Computed values

With DFT-PBEsol, we obtain for a foreign Sn atom on the (111) crystal face of Cu (Fm3̄m) (unreconstructed vicinal (557), A-type steps, 12.4 Å terraces, Sn substituting for a surface-layer Cu atom at the step foot, one per 7.6 Å of step length) (remark: converged only to about 0.04 eV) a work function change relative to the clean surface of 0.03 eV.